orthorhombic calcium monosilicide in Cmcm, No. 63, Si interstitial / r²SCAN + dilute-defect thermodynamics (remark: not checked against measurements) / effective energy of formation of the defect at low temperature, stoichiometric crystal: 2.60 eV
alpha-quartz silicon(IV) oxide in P3_221, No. 154, Hg substituting for Si, charge state -2 / DFT (r2SCAN) (remark: such values missed their lab check; the frozen core may make Si's shifts 10 to 20% too large) / Si 2p E_B(defective) − E_B(pristine) in the initial-state picture for an atom 3.1 Å from the defect centre: -2.29 eV / Si 2p core-electron binding energy shift ΔCEBE referenced to defect-free bulk (initial-state model, mean of 2 atoms at a distance of 3.2 Å from the defect centre): -2.45 eV / Si 2p E_B(defective) − E_B(pristine) in the initial-state picture for an atom 3.4 Å from the defect centre: -2.65 eV